DFT results

With DFT (r2SCAN), we obtain for the (110) surface of AuIn3O6 (P-1) a semilocal ionisation potential IP = E_vac − EV of 6.54 eV and an electron affinity χ from a semilocal functional of 4.88 eV.
With r2SCAN+rVV10, we obtain for cubic Pt(111) on an orthorhombic V3B4(112) substrate a work per unit area to separate the interface into two free surfaces of 4.44 J/m², a shortest nearest-neighbour distance across the interface of 2.06 Å and an interfacial contact potential of 1.10 eV.